Calculated properties

| Compound | Symmetry | Theory | Result |
|---|---|---|---|
| ordered Hg0.25Cd0.75Te | P-4m2 | r2SCAN+rVV10 | particle elongation (Gibbs–Wulff construction) 1; flatness of the Wulff construction 1.5; percentage of total facet area from the dominant form in the equilibrium morphology 37 %; mean specific surface energy of the Wulff polyhedron 0.31 J/m2; E_form (5 nm NP) -0.333 eV atom⁻¹; sphericity Ψ of the equilibrium particle shape 0.88 |
| TiP4O12 | Pbcn | DFT-r2SCAN | particle elongation (Gibbs–Wulff construction) 1.285; flatness of the Wulff construction 1.22; percentage of total facet area from the dominant form in the equilibrium morphology 28 %; mean specific surface energy of the Wulff polyhedron 0.70 J/m2; E_form (5 nm NP) -2.357 eV atom⁻¹; sphericity Ψ of the equilibrium particle shape 0.90 |
| Zr3CTe | Cmcm | r2SCAN+rVV10 | particle elongation (Gibbs–Wulff construction) 1.19; flatness of the Wulff construction 1.41; percentage of total facet area from the dominant form in the equilibrium morphology 32 %; mean specific surface energy of the Wulff polyhedron 1.57 J/m2; E_form (5 nm NP) -0.687 eV atom⁻¹; sphericity Ψ of the equilibrium particle shape 0.90 |
| Ti3SnO | Cmcm | DFT-r2SCAN | particle elongation (Gibbs–Wulff construction) 1.17; flatness of the Wulff construction 1.14; percentage of total facet area from the dominant form in the equilibrium morphology 52 %; mean specific surface energy of the Wulff polyhedron 1.352 J/m2; E_form (5 nm NP) -1.141 eV atom⁻¹; sphericity Ψ of the equilibrium particle shape 0.90 |
| MgNi12Al3 | P4/mmm | DFT-r2SCAN | particle elongation (Gibbs–Wulff construction) 1; flatness of the Wulff construction 1.12; mean specific surface energy of the Wulff polyhedron 2.077 J/m2; E_form (5 nm NP) -0.139 eV atom⁻¹; sphericity Ψ of the equilibrium particle shape 0.93 |
| Zr2Fe3Ge | P63/mmc | DFT-r2SCAN | particle elongation (Gibbs–Wulff construction) 1; flatness of the Wulff construction 1.02; percentage of total facet area from the dominant form in the equilibrium morphology 28 %; mean specific surface energy of the Wulff polyhedron 2.182 J/m2; E_form (5 nm NP) -0.138 eV atom⁻¹; sphericity Ψ of the equilibrium particle shape 0.98 |
| Hf6PtSn2 | P-62m | DFT-r2SCAN | particle elongation (Gibbs–Wulff construction) 1; flatness of the Wulff construction 1.05; percentage of total facet area from the dominant form in the equilibrium morphology 44 %; mean specific surface energy of the Wulff polyhedron 1.82 J/m2; E_form (5 nm NP) -0.262 eV atom⁻¹; sphericity Ψ of the equilibrium particle shape 0.96 |
| Hf6CN2 | P-31m | DFT-r2SCAN | particle elongation (Gibbs–Wulff construction) 1.02; flatness of the Wulff construction 1; percentage of total facet area from the dominant form in the equilibrium morphology 53 %; mean specific surface energy of the Wulff polyhedron 2.017 J/m2; E_form (5 nm NP) -0.893 eV atom⁻¹; sphericity Ψ of the equilibrium particle shape 0.90 |
| Bi2SbTe3 | P-3m1 | r2SCAN+D4 | particle elongation (Gibbs–Wulff construction) 1; flatness of the Wulff construction 3.33; percentage of total facet area from the dominant form in the equilibrium morphology 61 %; mean specific surface energy of the Wulff polyhedron 0.25 J/m2; E_form (5 nm NP) -0.126 eV atom⁻¹; sphericity Ψ of the equilibrium particle shape 0.72 |
| Cu2HgGeTe3S | Cm | r2SCAN+rVV10 | particle elongation (Gibbs–Wulff construction) 1.01; flatness of the Wulff construction 1.081; percentage of total facet area from the dominant form in the equilibrium morphology 13 %; mean specific surface energy of the Wulff polyhedron 0.49 J/m2; E_form (5 nm NP) -0.069 eV atom⁻¹; sphericity Ψ of the equilibrium particle shape 0.97 |
| Ca2Cd3Se5 | I-4m2 | r2SCAN+rVV10 | particle elongation (Gibbs–Wulff construction) 1; flatness of the Wulff construction 1.06; percentage of total facet area from the dominant form in the equilibrium morphology 64 %; mean specific surface energy of the Wulff polyhedron 0.50 J/m2; E_form (5 nm NP) -1.080 eV atom⁻¹; sphericity Ψ of the equilibrium particle shape 0.91 |
| NiCu2Zn5 | I4/mmm | r2SCAN+rVV10 | particle elongation (Gibbs–Wulff construction) 1; flatness of the Wulff construction 1.01; mean specific surface energy of the Wulff polyhedron 1.536 J/m2; E_form (5 nm NP) 0.014 eV atom⁻¹; sphericity Ψ of the equilibrium particle shape 0.94 |